Formula  Symmetry  System  Theory  Remark  Total spin magnetic moment of the cell [μ_B]
orthorhombic actinium iron nitride Ac2FeN3  Immm, #71  Ti substitutional on Fe (TiFe), substituted fraction x = 1/6  HISS  doubtful  2